DFT results

crystal	method	remark	thermochemical threshold energy at 0 K [eV]
F⁻ + CBrI$_{2}$⁺ ion-pair channel of gas-phase CFBrI$_{2}$ under electron impact	ωB97M-V//ωB97X-D3(BJ)	not checked against measurements	8.62
gas-phase dissociative ionization e⁻ + GeMe2I2 → GeMeI2 + CH3⁺ + 2 e⁻	ωB97M-V//ωB97X-D3(BJ)	not checked against measurements	12.93
gas-phase reaction e + Sc(SH) → SH⁺ + Sc + 2e	ωB97M-V//ωB97X-D3(BJ)	not checked against measurements; a ground state's spin is unsure; spin-contaminated	13.59
gas-phase dissociative ionization e⁻ + ZrF2(NMe2)2 → ZrF(NMe2)2 + F⁺ + 2 e⁻	PBE0-D3(BJ)//ωB97X-D3(BJ)	not checked against measurements	23.97
the gas-phase dissociative electron attachment e⁻ + SiMeF → SiF⁻ + CH3	CCSD(T)//ωB97X-D3(BJ)	not checked against measurements	2.37
H⁻ + SiH(AsH$_{3}$)⁺ ion-pair channel of gas-phase SiH$_{2}$(AsH$_{3}$) under electron impact	CCSD(T)//ωB97X-D3(BJ)	not checked against measurements	9.32
gas-phase dissociative electron attachment e⁻ + SiMe(NH2)3 → Si(NH2)3 + CH3⁻	PBE0-D3(BJ)//ωB97X-D3(BJ)	not checked against measurements	3.92
dissociative electron attachment to gas-phase AgI producing Ag⁻ and I	CCSD(T)//ωB97X-D3(BJ)	not checked against measurements; includes a large, rough spin-orbit shift	1.07